DFT results

At the DD-PBE0 on HSE06 geometries level, Na replacing Ga (Na_Ga) in zincblende gallium(III) arsenide (charge -1, spin 1/2, about C3v symmetry, nucleus: As with 3 Ga at 2.44 Å and 1 Na at 2.68 Å, with the most spin) (remark: rough, as it's sensitive to the k-mesh) shows a ⁷⁵As nuclear quadrupole coupling constant of 35.6 MHz.